1. Al7Cu (P4/mmm, tetragonal), Li-for-Cu substitution (LiCu), substituted fraction x = 1/4: PET-OMat-S (machine-learned potential) substitution energy -0.14 eV
2. BZO (BaZrO3) (Imma, orthorhombic), Ta-for-Zr substitution (TaZr), substituted fraction x = 1/8: r2SCAN (remark: doubtful) substitution energy 2.33 eV
3. ZnRh3La2Si4 (P-4m2, tetragonal), Co-for-Rh substitution (CoRh) (5-fold site), substituted fraction x = 1/12: PBEsol substitution energy 0.57 eV
4. Ga6InAs7 (Cm, monoclinic), Te-for-As substitution (TeAs) (site 5 of 7), substituted fraction x = 1/21: PBEsol (remark: doubtful) substitution energy 0.54 eV
5. Si3C (P-6m2, hexagonal), O-for-C substitution (OC), substituted fraction x = 1/8: SevenNet-l3i5 (machine-learned potential) substitution energy -1.29 eV
6. cubic perovskite strontium germanate, Zr-for-Sr substitution (ZrSr), substituted fraction x = 1/8: HSE06 substitution energy 2.15 eV
7. MoSi2-type AlCr2, Ge-for-Al substitution (GeAl), substituted fraction x = 1/9: HSE06 substitution energy 0.19 eV
8. CuAu2 (I4/mmm, tetragonal), Ni-for-Au substitution (NiAu), substituted fraction x = 1/18: MACE-MPA-0 (machine-learned potential) substitution energy 0.42 eV
9. NiCa6Sb2 (P-62m, hexagonal), Sn-for-Sb substitution (SnSb), substituted fraction x = 1/12: SOGGA (remark: doubtful: it includes the strain energy of another functional's geometry) substitution energy 0.90 eV
10. L12 Ni3Ge, Co-for-Ge substitution (CoGe), substituted fraction x = 1/8: MACE-MPA-0 (machine-learned potential) substitution energy 1.42 eV
11. HgCdSSe (Cm, monoclinic), Br-for-S substitution (BrS) (site 1 of 4), substituted fraction x = 1/8: r2SCAN+D3(BJ)-ATM (remark: doubtful: it includes the strain energy of another functional's geometry) substitution energy 0.10 eV
12. γ-indium monoselenide, Ga-for-Se substitution (GaSe) (site 2 of 2), substituted fraction x = 1/14: LDA (remark: doubtful: it includes the strain energy of another functional's geometry) substitution energy 2.82 eV
13. Mo3WSe5Te3 (P1, triclinic), As-for-Te substitution (AsTe) (next to 2 Mo and 1 W), substituted fraction x = 1/6: PET-OMAD-S (machine-learned potential) (remark: doubtful: it includes the strain energy of another functional's geometry) substitution energy 0.21 eV
14. Sn2RhIrMg4 (P-6m2, hexagonal), Co-for-Rh substitution (CoRh), substituted fraction x = 1/4: HSE06 substitution energy 2.45 eV
15. Cd4Hg3S5Se2 (Cm), Cl substituting for Se (next to 3 Cd and 1 Hg), 1 in 6: r2SCAN+SOC (remark: doubtful: it includes the strain energy of another functional's geometry) substitution energy -0.15 eV
16. PtSi3As2 (P1, triclinic), Pd-for-Pt substitution (PdPt) (site 2 of 2), substituted fraction x = 1/6: optB88-vdW (remark: doubtful: it includes the strain energy of another functional's geometry) substitution energy 0.86 eV
17. TiAl3-type Pd3Ta, Si-for-Pd substitution (SiPd) (site 1 of 2), substituted fraction x = 1/27: PET-OMat-S (machine-learned potential) substitution energy 0.29 eV
18. Al4W2Sc (I4/mmm, tetragonal), Sn-for-Al substitution (SnAl), substituted fraction x = 1/16: AM05 (remark: doubtful: it includes the strain energy of another functional's geometry) substitution energy 0.90 eV
19. SnRh6Sb (Fm-3m, cubic), In-for-Sn substitution (InSn), substituted fraction x = 1/4: PBEsol substitution energy 0.67 eV
20. In6P2As3Sb (C2, monoclinic), Se-for-P substitution (SeP) (site 1 of 2), substituted fraction x = 1/6: PBEsol (remark: doubtful) substitution energy -0.30 eV
21. Ta2WMoN4 (P2/m), V substituting for Ta (site 2 of 2), 1 in 8: HSE06 (remark: doubtful: the cells may differ in a second way, such as a distortion that only some of them made, so their differences needn't come from the stated change) substitution energy -0.05 eV
22. Hg3BeTe4 (Amm2, orthorhombic), Bi-for-Te substitution (BiTe) (next to 1 Be and 3 Hg), substituted fraction x = 1/16: HSE06 substitution energy 1.61 eV
23. Hf4S3Se5 (P3m1), Sb substituting for Se (site 4 of 5), 1 in 20: r2SCAN+D3(BJ) substitution energy 2.80 eV
24. Sn4InCu3Sr2 (C222, orthorhombic), Ca-for-Sr substitution (CaSr), substituted fraction x = 1/6: HSE06 substitution energy 0.27 eV
25. pyrite-type palladium diselenide, Ca-for-Pd substitution (CaPd), substituted fraction x = 1/8: HSE06 (remark: doubtful: it includes the strain energy of another functional's geometry) substitution energy -2.65 eV
26. 1T'-TaTe2 (C2/m), Se substituting for Te (site 3 of 3), 1 in 18: vdW-DF-cx (remark: doubtful: it includes the strain energy of another functional's geometry) substitution energy -0.76 eV
27. tetragonal SrTiO3 (I4/mcm), Mg substituting for Sr, 1 in 8: HSE06 substitution energy 2.94 eV
28. 2H-CuAlO2 (P63/mmc), Bi substituting for Cu, 1 in 8: HSE06 (remark: doubtful: it includes the strain energy of another functional's geometry) substitution energy 2.04 eV
29. Hf4SeS (P-6m2, hexagonal), Zr-for-Hf substitution (ZrHf) (3-fold site), substituted fraction x = 1/16: SevenNet-l3i5 (machine-learned potential) substitution energy -0.11 eV
30. titanium disilicide (TiSi2) (P3_212, trigonal), Ir-for-Ti substitution (IrTi), substituted fraction x = 1/9: r2SCAN+SOC (remark: doubtful: it includes the strain energy of another functional's geometry) substitution energy 0.41 eV
31. alpha-PbO (P4/nmm), Nb substituting for Pb, 1 in 16: vdW-DF-cx (remark: doubtful: it includes the strain energy of another functional's geometry) substitution energy -0.98 eV
32. Mo4W3Ta2 (P-3m1, trigonal), Hf-for-Mo substitution (HfMo) (next to 1 Mo, 3 Ta and 4 W), substituted fraction x = 1/16: PBEsol substitution energy 0.40 eV